Computed values

tetragonal zircon BVO, gallium dopant on a vanadium site, substitution level 1/6
functional: BEEF-vdW
computed widest gap in the density of states around E_F: 2.380 eV
computed energy separation between the highest filled and lowest empty states: 0.000 eV

ZrCd(110) surface (P4/nmm), 4.3 Å thick layer
functional: HISS
workfunction: 3.62 eV

SnSi2Ge3 (P21), aluminum dopant on a tin site, substitution level 1/4
functional: r2SCAN
remark: doubtful
substitution energy: 0.05 eV

MoRu3Al2 (P4/mmm), nickel dopant on an aluminum site, substitution level 1/8
functional: r2SCAN
lattice constant a: 2.990 Å
lattice parameter c: 9.158 Å
avg. dopant–NN distance (14 neighbors): 2.748 Å
relative change in mean atomic volume: -0.776 %

GaAlAsSb (Cm)
functional: PET-MAD-S 1.6 (machine-learned potential)
bulk modulus B_0: 62 GPa

Ca4Ag2ZnGa(11-20) surface (R-3m), 10.3 Å thick layer
functional: GAM
workfunction: 2.94 eV

Rb2SnSb2 (Ibam), neutral vacancy on the rubidium sublattice, 30-site supercell
functional: AM05
remark: doubtful
net spin magnetic moment per cell: 0.431 μB
highest spin moment of any atom: 0.081 μB

ZrSnS2Se2 (C2/m)
functional: rVV10
enthalpy of formation: -0.91 eV atom⁻¹

BaFe2P2O8 (R-3), tin dopant on a phosphorus site, x_Sn = 25%
functional: PBEsol
net spin magnetic moment per cell: 17 μB
highest spin moment of any atom: 3.628 μB

CdZn2O3 (Cc), (010) surface, 5.0 Å film
functional: HSE06
computed band gap: 2.39 eV

Ta4C2SbAs (P-6m2)
functional: optB88-vdW
electronic density of states near the Fermi level (within about 0.4 eV): 0.374 states/eV per atom

Mg3AuZn8 (Cm), neutral Au-on-Zn antisite (site 3 of 4), 36-atom cell
functional: HSE03
electronic density of states near the Fermi level (within about 0.4 eV): 0.212 states/eV per atom

Y3Ir2Pd (Cmmm), cobalt dopant on an iridium site, x_Co = 25%
functional: r2SCAN
lattice constant a: 4.879 Å
lattice constant b: 14.60 Å
lattice parameter c: 3.436 Å
avg. dopant–NN distance (8 neighbors): 2.976 Å
relative change in mean atomic volume: 0.144 %

FeCo2Ni5 (Cmmm)
functional: PBEsol
bulk modulus B_0: 231 GPa

PtIn2 (Fm-3m), Cr substituting for Pt, 1 in 8
functional: MACE-MPA-0 (machine-learned potential)
substitution energy: 2.82 eV

Ta3Te4 (P63/m)
functional: r2SCAN
volume per atom: 26.2 A^3/atom

SrMgGe (Pnma), bismuth dopant on a germanium site, substitution level 1/8
functional: HSE06
computed widest gap in the density of states around E_F: 0.433 eV
computed energy separation between the highest filled and lowest empty states: 0.000 eV

YSc2N (R-3m)
functional: PBEsol
volume per atom: 19.0 A^3/atom

RuPtZnAl (F-43m)
functional: PBEsol
electronic density of states near the Fermi level (within about 0.2 eV): 0.296 states/eV per atom
average v_F: 7.724 10⁵ m/s
shear modulus (VRH average): 104.8 GPa
aggregate Young's modulus Y (VRH): 270.6 GPa
c11: 327.6 GPa
c12: 159.9 GPa

Bi2OS2 (Cmme), phosphorus dopant on a sulfur site (4-fold site), substitution level 1/12
functional: LDA
remark: doubtful
net spin magnetic moment per cell: 0.461 μB
highest spin moment of any atom: 0.255 μB

CoPt2Al4 (R-3m), (0001) surface, 20.3 Å film
functional: HSE06
remark: doubtful: it includes the strain energy of another functional's geometry
γ_surf: 1.53 J/m^2

Sr3PdSn3Bi2, (10-10) slab, ~14 Å thick, indexed on the ordered crystal's axes
functional: HSE06
computed band gap: 0.00 eV

TiNbGe2Si2 (C2)
functional: r2SCAN
lattice constant a: 4.899 Å
lattice constant b: 8.515 Å
lattice parameter c: 4.993 Å
crystal density: 6.255 g/cm^3
avg. NN distance r_NN: 2.581 Å
β angle of the conventional unit cell: 119.3 degrees

Ti6Ta2Mo(0001) surface (P-3), 11.2 Å thick layer
functional: N12
remark: doubtful: it includes the strain energy of another functional's geometry
γ_surf: 2.36 J/m^2